We ran r²SCAN on the (001) Nb2Sn3 surface (Cmce, no. 64) (film 14.2 angstroms in thickness) and found that its surface energy σ is 1.41 J m-2.
We ran GGA-PBEsol on Sc5RhPd4 (P4/mmm) (remark: doubtful: the k-mesh, or the interpolation on it, may be too coarse) and found that its N(E) within ~0.2 eV of EF is 0.633 states/eV per atom.
When Co4NiPtAl6 (C2/m, no. 12) is calculated with r²SCAN, the formation energy from the elements is -0.65 eV per atom.
We ran r²SCAN+SOC on the (110) W3GeSi5 surface (I4mm, no. 107) (film 9.1 angstroms in thickness) and found that its electron work function is 4.35 eV.
We ran r²SCAN on the (110) Pd2CuAl3 surface (P4/mmm, no. 123) (film 8.6 angstroms in thickness) and found that its average nearest-neighbour interatomic distance is 2.564 Å, its slab thickness between the outermost nuclei is 6.539 Å and its shortest interatomic distance d_min is 2.517 Å.
When Mg12PtIn3 (P4/mmm) is calculated with r²SCAN, the unit cell dimension a is 4.382 Å and the c-axis lattice parameter is 17.45 Å.
We ran HSE on the (100) surface of PtNi2Ga (I-4m2) (5.6 Å film) and found that its electron work function is 4.87 eV.
We ran r²SCAN on HfZrMoO6 (P1, no. 1) and found that its maximum local spin moment is 1.094 μB.